Calculated properties

Formula	Symmetry	Method	Remark	ΔH$_{mix}$ relative to MnB$_{2}$ (P6/mmm) and WB$_{2}$ (P6/mmm) [meV atom⁻¹]
MnW$_{3}$B$_{8}$	Fmmm	GGA-PBEsol	not the ground state; doubtful: the cell and its end members may not have kept one structure	8.842